Simulation summary

gaseous (CF3)2CO, name: hexafluoroacetone by PBE0-D3(BJ)//ωB97X-D3(BJ) → vertical ionization energy 11.69 eV, adiabatic ionization potential 11.04 eV
gaseous AsF2Br, name: bromodifluoroarsine by PBE0-D3(BJ)//ωB97X-D3(BJ) → vertical ionization energy 11.08 eV
gaseous InCl2(OSiMe3), name: dichloro(trimethylsiloxo)indium by ωB97M-V//ωB97X-D3(BJ) (remark: not checked against measurements) → vertical ionization energy 10.18 eV, adiabatic ionization potential 9.12 eV, E(neutral) − E(anion) with both at the neutral equilibrium geometry 0.82 eV, EA_ad 2.27 eV, vertical electron detachment energy of the anion 3.50 eV
gaseous Fe(CO)4(NCMe), name: (acetonitrile)tetracarbonyliron by B2GP-PLYP-D3(BJ)//ωB97X-D3(BJ) (remark: not checked against measurements; the double hybrid and the other functionals disagree) → vertical ionization energy 8.57 eV, adiabatic ionization potential 7.98 eV